Calculated properties

Formula  Space group  System  Functional  Remark  Result
trirutile Bi2MgO6  -  +2% biaxial strain in the (001) plane, other dimensions held  PBEsol  -  energy relative to the unstrained cell 7.538 meV/atom; mean in-plane stress, positive in tension 4.918 GPa
KLaSn2O6  P4/mmm  +1.2% uniaxial strain along [100]  r2SCAN  -  energy relative to the unstrained cell 1.433 meV/atom; uniaxial stress, positive in tension 3.083 GPa
Br4MnRb2  Fmmm  -2% uniaxial strain along [001]  SevenNet-l3i5 (machine-learned potential)  -  energy relative to the unstrained cell 1.205 meV/atom; uniaxial stress, positive in tension -0.551 GPa
GdPd2Si2  I4/mmm  -3% uniaxial strain along [001]  CHGNet 0.3.0 (machine-learned potential)  -  energy relative to the unstrained cell 2.316 meV/atom; uniaxial stress, positive in tension -1.504 GPa
AuK3Na2O2Te  P-4m2  -1% biaxial strain in the (001) plane  MACE-MPA-0 (machine-learned potential)  -  energy relative to the unstrained cell 0.882 meV/atom; mean in-plane stress, positive in tension -0.523 GPa
blue gold (AuIn2)  -  +1.8% shear strain between [001] and [110]  OFR2  -  energy relative to the unstrained cell 0.076 meV/atom; shear stress 0.254 GPa
Cu4GaY5  P4/mmm  +1.2% uniaxial strain along [001]  PBEsol  doubtful  energy relative to the unstrained cell 0.957 meV/atom
HfN  P-62m  +3% biaxial strain in the (0001) plane, other dimensions held  SevenNet-l3i5 (machine-learned potential)  -  energy relative to the unstrained cell 37.22 meV/atom; mean in-plane stress, positive in tension 14.42 GPa
AsGa4N2P  Cm  +3.38% shear strain between [010] and [100]  PET-OMat-S (machine-learned potential)  -  energy relative to the unstrained cell 2.902 meV/atom; shear stress 1.616 GPa
ordered W0.75Mo0.25O3  Pmm2  -0.5% biaxial strain in the (010) plane  PBEsol  -  energy relative to the unstrained cell 0.660 meV/atom; mean in-plane stress, positive in tension -1.226 GPa
As4Ga3In3P2  P3m1  +0.8% biaxial strain in the (11-20) plane  PET-OMAD-S (machine-learned potential)  -  energy relative to the unstrained cell 1.204 meV/atom; mean in-plane stress, positive in tension 0.963 GPa
CdMg2S2Te  Cmc21  +4.5% biaxial strain in the (001) plane  PET-OMAD-S+D3(BJ) (machine-learned potential)  -  energy relative to the unstrained cell 22.83 meV/atom; mean in-plane stress, positive in tension 2.972 GPa